Simulation summary

Task: estimate the DFT (PBEsol) result for orthorhombic CdMg2Se2Te (Cmc2_1, no. 36).
Answer: lowest ω_opt(Γ) (< 0 if imaginary) 37.47 cm⁻¹

Q: What does r2SCAN+rVV10 give for As on the S site (AsS) in PbFCl-type yttrium sulfide fluoride (substituted fraction x = 1/8)?
A: The energy of substitution is 3.6 eV.